Calculated properties

Calculations on As₂CoSrV (space group I4̄m2, #119) with r2SCAN yield an interband ε2 (3 eV) of 10 and an interband ε2 (5 eV) of 8.8.

With r2SCAN, we obtain for Ba₃Ga₃Ge₂ (space group Cmcm, #63) an interband ε2 (3 eV) of 13 and an interband ε2 (5 eV) of 6.6.

Calculations on LaTiIr (space group P4/nmm) with r2SCAN yield an interband ε2 (0.5 eV) of 46, an interband ε2 (0.75 eV) of 21, an interband ε2 (1 eV) of 21, an interband ε2 (1.25 eV) of 24, an interband ε2 (1.5 eV) of 23 and an interband ε2 (2 eV) of 14.

With r2SCAN, we obtain for DyHg₂ (space group P6/mmm, #191) an interband ε2 (0.5 eV) of 18, an interband ε2 (0.75 eV) of 18, an interband ε2 (1 eV) of 21, an interband ε2 (1.25 eV) of 25, an interband ε2 (1.5 eV) of 20 and an interband ε2 (2 eV) of 18.

With r2SCAN+rVV10, we obtain for ScTe₄Zr₂ (space group C2/m, #12) an interband ε2 (0.5 eV) of 24, an interband ε2 (0.75 eV) of 12, an interband ε2 (1 eV) of 12, an interband ε2 (1.25 eV) of 12, an interband ε2 (1.5 eV) of 11 and an interband ε2 (2 eV) of 7.5.

With r2SCAN, we obtain for La2Pt3AuGe4 (space group P-4m2) an interband ε2 (3 eV) of 9.0 and an interband ε2 (5 eV) of 8.5.

With r2SCAN, we obtain for V (space group Im-3m) an interband ε2 (0.5 eV) of 5.7, an interband ε2 (0.75 eV) of 7.2, an interband ε2 (1 eV) of 8.9, an interband ε2 (1.25 eV) of 8.8, an interband ε2 (1.5 eV) of 9.9 and an interband ε2 (2 eV) of 20.

With r2SCAN, we obtain for Ag₅Al₅BaLa (space group Pmmm, #47) an interband ε2 (0.5 eV) of 37, an interband ε2 (0.75 eV) of 22, an interband ε2 (1 eV) of 15, an interband ε2 (1.25 eV) of 18, an interband ε2 (1.5 eV) of 25 and an interband ε2 (2 eV) of 22.

With r2SCAN, we obtain for ordered Mg₁.₅Zn₃.₅Ag (space group R3̄m, #166) an interband ε2 (3 eV) of 10 and an interband ε2 (5 eV) of 2.2.

With r2SCAN, we obtain for Zr2AuAl2 (space group C2/m) an interband ε2 (3 eV) of 12 and an interband ε2 (5 eV) of 10.

Calculations on Zr3CTe (space group Cmcm) with r2SCAN yield an interband ε2 (3 eV) of 10 and an interband ε2 (5 eV) of 9.7.

With r2SCAN, we obtain for BaGa4Ge3 (space group P4/mmm) an interband ε2 (3 eV) of 22 and an interband ε2 (5 eV) of 5.3.

Calculations on Co₂GeLa (space group P6₃/mmc, #194) with r2SCAN yield an interband ε2 (0.5 eV) of 47, an interband ε2 (0.75 eV) of 30, an interband ε2 (1 eV) of 21, an interband ε2 (1.25 eV) of 21, an interband ε2 (1.5 eV) of 20 and an interband ε2 (2 eV) of 16.

With r2SCAN, we obtain for Y8GeP3Se4 (space group R-3m) an interband ε2 (0.5 eV) of 2.4, an interband ε2 (0.75 eV) of 0.97, an interband ε2 (1 eV) of 1.7, an interband ε2 (1.25 eV) of 1.7, an interband ε2 (1.5 eV) of 2.0 and an interband ε2 (2 eV) of 5.1.

Calculations on NbPdAs2 (space group Pnma) with r2SCAN yield an interband ε2 (3 eV) of 17 and an interband ε2 (5 eV) of 12.

With r2SCAN, we obtain for AsIn₂Pd₆ (space group P6̄2m, #189) an interband ε2 (3 eV) of 9.4 and an interband ε2 (5 eV) of 6.1.

With r2SCAN, we obtain for Mo₃PdV₄ (space group P4/mmm, #123) an interband ε2 (3 eV) of 22 and an interband ε2 (5 eV) of 11.

Calculations on Ga₃NiY₂ (space group Pmm2, #25) with r2SCAN yield an interband ε2 (0.5 eV) of 59, an interband ε2 (0.75 eV) of 35, an interband ε2 (1 eV) of 25, an interband ε2 (1.25 eV) of 18, an interband ε2 (1.5 eV) of 23 and an interband ε2 (2 eV) of 14.

Calculations on Mg3In4Sn (space group C2/m) with r2SCAN yield an interband ε2 (0.5 eV) of 133, an interband ε2 (0.75 eV) of 60, an interband ε2 (1 eV) of 47, an interband ε2 (1.25 eV) of 29, an interband ε2 (1.5 eV) of 21 and an interband ε2 (2 eV) of 13.

With r2SCAN, we obtain for Cu₂RhSn₄ (space group R3̄m, #166) an interband ε2 (3 eV) of 14 and an interband ε2 (5 eV) of 7.1.

With r2SCAN, we obtain for AgGa₁₁Sn (space group C2/m, #12) an interband ε2 (3 eV) of 6.9 and an interband ε2 (5 eV) of 1.9.

Calculations on Cu₄Mg (space group I4/m, #87) with r2SCAN yield an interband ε2 (0.5 eV) of 66, an interband ε2 (0.75 eV) of 40, an interband ε2 (1 eV) of 13, an interband ε2 (1.25 eV) of 6.5, an interband ε2 (1.5 eV) of 3.6 and an interband ε2 (2 eV) of 3.1.

Calculations on AlAuLa (space group Pnma, #62) with r2SCAN yield an interband ε2 (3 eV) of 10 and an interband ε2 (5 eV) of 8.0.

With r2SCAN, we obtain for La2Cu4AuSi3 (space group P-4m2) an interband ε2 (0.5 eV) of 48, an interband ε2 (0.75 eV) of 45, an interband ε2 (1 eV) of 40, an interband ε2 (1.25 eV) of 26, an interband ε2 (1.5 eV) of 21 and an interband ε2 (2 eV) of 14.

Calculations on Au₃Ca₂Ga₄Mg (space group P4̄m2, #115) with r2SCAN yield an interband ε2 (3 eV) of 8.4 and an interband ε2 (5 eV) of 5.3.

Calculations on YPd3In2 (space group P-3m1) with r2SCAN yield an interband ε2 (3 eV) of 10 and an interband ε2 (5 eV) of 6.5.

With r2SCAN, we obtain for Ag₃Ca₂ (space group R3̄m, #166) an interband ε2 (0.5 eV) of 44, an interband ε2 (0.75 eV) of 38, an interband ε2 (1 eV) of 33, an interband ε2 (1.25 eV) of 26, an interband ε2 (1.5 eV) of 17 and an interband ε2 (2 eV) of 7.9.

Calculations on Ca₅Sn₂ (space group Cccm, #66) with r2SCAN yield an interband ε2 (0.5 eV) of 8.0, an interband ε2 (0.75 eV) of 9.8, an interband ε2 (1 eV) of 12, an interband ε2 (1.25 eV) of 11, an interband ε2 (1.5 eV) of 12 and an interband ε2 (2 eV) of 24.

With r2SCAN, we obtain for La3Ga2Sn3 (space group Cmcm) an interband ε2 (3 eV) of 17 and an interband ε2 (5 eV) of 10.

Calculations on V4GeC2 (space group Cmcm) with r2SCAN yield an interband ε2 (3 eV) of 15 and an interband ε2 (5 eV) of 11.

With r2SCAN, we obtain for AlCaSn (space group Pnma, #62) an interband ε2 (3 eV) of 17 and an interband ε2 (5 eV) of 5.5.

With r2SCAN, we obtain for FePd (space group P4/nmm) an interband ε2 (3 eV) of 12 and an interband ε2 (5 eV) of 6.1.